compound; space group; case; functional; remark; result
isolated Cu adatom on Co(0001) whose top layer contains Mn at a fraction of 1/4; -; -; RPBE; the added element's arrangement is assumed; "shortest interatomic distance to Co at the equilibrium adsorption site (lowest in energy) 2.44 Å; adatom height at the lowest-energy site, relative to the outermost atom of the clean surface 1.55 Å; Bader charge in the most favourable adsorption site -0.06 e; absolute Hirshfeld spin moment of the adatom at its most stable site 0.12 μB"
Si2ON2; Cmc21, no. 36; Li dopant on a Si site; DD-RSH-CAM; the host's gap may be too wide; "ε(-2/-3) − Ev 4.10 eV; Ec − ε(-2/-3) 4.01 eV"
CHNH2(ads) on IrSi(011) (b < a < c setting) with outermost Si layer; -; -; optB88-vdW//rev-vdW-DF2; the same calculation in rev-vdW-DF2 missed its lab check; formation energy w.r.t. CH4(g) + NH3(g) + H2(g) 0.94 eV
m-ZrO2; -; Os dopant on a Zr site, net magnetization 1 μB (q = -3), 0 μB (q = -4), metastable geometry for q = -4; HSE06; "one charge is never the lowest (negative U); it has rearranged away from the named sites"; "ε(-3/-4) − Ev 5.15 eV; Ec − ε(-3/-4) 0.14 eV"